First-principles data

With PBEsol Born charges, we obtain for the cell's unreacted O-H bonds (3, held in place) around the step O-H* + SiMe3(NMe2) → O-SiMe3* + HNMe2 on OH/H-terminated Si(100)-(2×1) (one of each per dimer, all OH on the same side of the dimer row) (A_cell = 1.2 nm²) (remark: not checked against measurements; the product may have lower forms; rough, from few k-points) a combined infrared band strength of their stretches following the step, for polarisation normal to the surface of 48 km/mol.